Computed values

Ruddlesden-Popper Sr2TiO4 (space group I4/mmm), Ru substituting for Ti, 1 in 5 | PBEsol+U | net magnetic moment of the simulation cell (spin only) 2 μ_B | largest atomic spin magnetic moment 1.298 μ_B
tetragonal PtNiCu2 (space group I4/mmm, tetragonal), Pd_Ni defect, substituted fraction x = 1/8 | PBEsol (remark: doubtful: two programs disagree under PBEsol) | net magnetic moment of the simulation cell (spin only) 0.726 μ_B
monoclinic Ca5VO6 (space group C2/m, monoclinic), N_O defect (site 1 of 2), substituted fraction x = 1/24 | r2SCAN+rVV10 (remark: not the ground state) | net magnetic moment of the simulation cell (spin only) 11 μ_B | largest atomic spin magnetic moment 2.404 μ_B
rhombohedral cesium hexachloroantimonate(V) (space group R-3, rhombohedral), neutral V_Cl defect, 32-atom simulation cell | PBEsol | net magnetic moment of the simulation cell (spin only) 1 μ_B | largest atomic spin magnetic moment 0.145 μ_B